First-principles data

Rb2CdGaSb2 [Ibam] by r2SCAN+rVV10 → electrons per atom (filled shells, Rb 4p) 6.0, band centre from the Fermi level (filled shells, Rb 4p) -12.79 eV, electrons per atom (filled shells, Cd 4d) 10, band centre from the Fermi level (filled shells, Cd 4d) -9.36 eV, electrons per atom (filled shells, Ga 4s) 1.5, band centre from the Fermi level (filled shells, Ga 4s) -5.75 eV
RuRhPt6 [P4/mmm] by r²SCAN → electrons per atom (filled shells, Ru 4d) 7.1, band centre from the Fermi level (filled shells, Ru 4d) -3.13 eV, electrons per atom (filled shells, Rh 4d) 8.2, band centre from the Fermi level (filled shells, Rh 4d) -2.52 eV, electrons per atom (filled shells, Pt 5d) 8.9, band centre from the Fermi level (filled shells, Pt 5d) -3.71 eV